With DFT (r2SCAN), we obtain for an O vacancy near the interface of monoclinic HfO$_{2}$ with its (001) face on amorphous SiO$_{2}$ (2.2 Å into the amorphous SiO2 from interface 1, total charge 0, reaction: among the atoms of Si-Si + HF, a step that breaks Hf-F, O-Si, Si-F, Si-O and Si-H and forms Si-H and Si-F) (remark: one path at one site in one model; a more direct path may be much lower; not checked against measurements) a forward barrier height of 2.20 eV and an activation energy of the reverse reaction of 0.41 eV.

With DD-PBE0 on HSE06 geometries, we obtain for Ir substituting for Ga in indium gallium zinc oxide (InGaZnO$_{4}$) (P2/m, no. 10) (Ga and Zn ordered in rows, charge +3, spin 1/2, about Cs symmetry, nucleus: In with 6 O at 2.15 to 2.23 Å, 4.87 Å from the atom with the most spin) an e²Qq/h of ¹¹⁵In of 187 MHz and a ∫(ρ↑ − ρ↓) dV over the atom's Voronoi cell of 0.000 electrons.

With DFT (r2SCAN), we obtain for H segregated to the coincidence interface between Rh(111) and TiN(001) (A = 1.00 nm² per solute, coincidence lattice of 16:11 surface meshes, azimuthal rotation 4.3°, TiN strained by 2.4% and -0.8%) (remark: this method missed its lab check; an idealized interface, with no sites tried inside the TiN; the host has moments that may be an artifact) an effect of solute on work of separation, per solute atom, Rice-Wang (positive = cohesion-enhancing, negative = embrittling), Rh-side fracture surface carrying the solute of -0.63 eV and a Δ(2γ_int), solute on the Rh fracture surface of -0.10 J/m2.

With r²SCAN+rVV10, we obtain for MoO2Cl2 adsorbed on a full inhibitor layer of HCOOH (bound by HCOOH → CHO2* + ½ H2; 5.6 per nm²) on clean TiN (100) facet (1.78 nm² supercell) (remark: not checked against measurements) a molecular adsorption energy (negative if bound) of -0.60 eV.

Calculations on CCHCHO* + O* -> CCHCO* + OH* on Ru (0001) with harmonic transition-state theory on optB88-vdW//rev-vdW-DF2 (remark: the same calculation in rev-vdW-DF2 missed its lab check on barriers) yield a log₁₀(k$_{1}$/s⁻¹), forward step, per site with θ = 1 for each adsorbed reactant, T = 200 °C of -4.9, a log₁₀(k$_{1}$/s⁻¹), forward step, per site with θ = 1 for each adsorbed reactant, T = 300 °C of -1.8, a log₁₀(k$_{1}$/s⁻¹), forward step, per site with θ = 1 for each adsorbed reactant, T = 400 °C of 0.3 and a common logarithm of the rate constant of the back reaction in s⁻¹ per site, at 300 °C and unit coverages of 3.3.

Calculations on Ga-doped wurtzite Al$_{0.75}$Sc$_{0.25}$N with Ga on 16.7% of cation sites ((0001) thin film under +2% biaxial strain, one quasirandom Al$_{28}$Sc$_{12}$Ga$_{8}$N$_{48}$ supercell) with DFT (LDA) (remark: not checked against measurements) yield a unit-cell edge length a of 3.271 Å and a unit-cell parameter c of 4.886 Å.

With optB88-vdW//r²SCAN+rVV10, we obtain for the reaction Ru(cymene)(chd) → Ru(cymene)* + chd (Ru(cymene)(chd) = (1,3-cyclohexadiene)(p-cymene)ruthenium) on AlN(0001) with three NH$_{2}$ and one NH$_{3}$ per four surface Al atoms (1.00 nm² supercell) (remark: not checked against measurements; crowded by its periodic images; the polar slab has an unscreened field) an overall reaction energy, separated reactants to separated products of 1.67 eV.

With DFT-PBEsol, we obtain for LiMgPdSb (F-43m) (r2SCAN structure) (remark: the lattice has imaginary phonons at 295 K in one or more functionals) a ρ₀λ product (constant mean free path approximation) of 41.8 ×10⁻¹⁶ Ω m².

With r²SCAN+rVV10 in VASP, we obtain for clean p(2×2) Si(100) with tilted (buckled) surface dimers and adsorbed TaCl$_{5}$ (associative (non-dissociative) adsorption at 0.85 nm⁻²) (remark: this method missed its lab check; partly dissociated, with a bond stretched by over 18%; at best metastable, as a reacted form is lower in r2SCAN+rVV10) an adsorption energy (negative if bound) of -2.24 eV.

Calculations on randomly distributed Si vacancies in molybdenum silicide (MoSi$_{2}$) (I4/mmm, no. 139) (concentration 18% on the silicon sublattice, 12.2 per 100 sites overall) with DFT-PBEsol (remark: the lattice partly rebuilt itself on relaxing; a cell changed shape, which a film might not allow; not fully relaxed) yield a Fermi-level DOS per atom of 0.49 states/(eV atom).

Calculations on In$_{2}$Rh$_{3}$S$_{2}$ shandite (crystal structure from r2SCAN) with PBEsol + Boltzmann transport with a constant relaxation time (remark: the same calculation in r2SCAN missed its lab check on Hall coefficients for a constant mean free path) yield an initial slope dρ_H/dB of the ordinary Hall resistivity for B ∥ a at 295 K (negative if electron-like) of 6.08 ×10⁻¹⁰ m³/C, an ordinary part of the weak-field Hall coefficient at 295 K for H//c (R$_{H}$ < 0 if electron-like) of 9.12 ×10⁻¹⁰ m³/C and a direction-averaged ordinary low-field Hall coefficient R$_{H}$ at 295 K (negative for electrons) of 7.10 ×10⁻¹⁰ m³/C.

With hybrid DFT (HSE06), we obtain for the ($\bar{1}$21) twin boundary in the monoclinic phase of ZrO$_{2}$ (remark: from thin grains and few k-points, so it can be tenths of an eV off; the two grains' band edges are offset, which narrows the gap; a lower structure may exist) a computed forbidden gap of 5.06 eV, a highest occupied level vs. bulk VBM of 0.00 eV and a lowest unoccupied level relative to the bulk CBM of 0.18 eV.